| Compound | Space group | Case | Theory | Remark | Result |
|---|---|---|---|---|---|
| orthorhombic BaSr<sub>3</sub>Se<sub>3</sub>Te | Immm | - | PBEsol | - | K<sub>0</sub> 41 GPa |
| hexagonal La<sub>3</sub>AgAl<sub>3</sub>Ge<sub>2</sub> (lanthanum silver aluminum germanide) | P-62m | (10-10) surface, film thickness 18.9 Å | HSE03 | doubtful: it includes the strain energy of another functional's geometry | E<sub>surf</sub> 0.93 J m⁻² |
| cubic Ba<sub>2</sub>MgIrO<sub>6</sub> (barium magnesium iridium oxide) | Fm-3m | lithium replacing magnesium (Li<sub>Mg</sub>), 1-in-4 replacement | HSE06 | not the ground state; doubtful: the cells may be in different spin or electronic states, so their differences needn't come from the stated change | total spin moment m<sub>s</sub> of the cell 5 μB |
| ilmenite-type LiNbO3 | R-3 | Pd substituting for Li, 1 in 8 | PBEsol | - | total spin moment m<sub>s</sub> of the cell 1 μB; maximum local spin moment 0.709 μB |